Computed values

[DFT (LDA)] Tl3RbS2 (space group P-4m2), at 0.5 GPa: volume = 30.5 Å³ per atom
[hybrid DFT (HSE06)] AlB5P5As (space group #6), ε = +2% along [010], all other strain components zero: calculated band gap = 0.84 eV
[MACE-MPA-0 (machine-learned potential)] Zn5Au (space group #189), ε_biax = -1.5% in the (0001) plane, all other strains zero: lowest optical phonon at the zone centre (negative if imaginary) = 65.45 cm⁻¹
[AM05] Sn3AgBa (space group #107): volume = 28.1 Å³ per atom
[r²SCAN+D3(BJ)] Ca4H6BrCl (space group C2/m), +0.75% biaxial strain in the (010) plane: static permittivity = 12.8
[DFT-PBEsol] ordered MgAuAl0.75Ga0.25 (space group #215): lowest optical phonon at the zone centre (negative if imaginary) = 71.18 cm⁻¹
[hybrid DFT (HSE06)] AgCu3Nb6 (space group #38): density of states within about 0.2 eV of the Fermi level = 0.456 states/eV per atom
[hybrid DFT (HSE06)] InAgMgSe3 (space group #8): volume = 27.7 Å³ per atom
[optPBE-vdW] Ba2SrNAs (space group P4/mmm): shear modulus (Hill average) = 29.68 GPa, Young's modulus (Hill average) = 72.16 GPa, elastic constant C11 = 85.58 GPa, elastic constant C12 = 19.31 GPa, elastic constant C13 = 18.77 GPa, elastic constant C33 = 96.33 GPa
[DFT (r2SCAN)] SnPdY (space group #189): energy of formation = -1.00 eV per atom
[DFT-PBEsol] TiSiC2 (space group #31): energy of formation = -0.10 eV per atom
[HSE06+D3(BJ)] Sb2SnSe5 (space group P1), -2.4% biaxial strain in the (001) plane: calculated smallest direct gap = 2.175 eV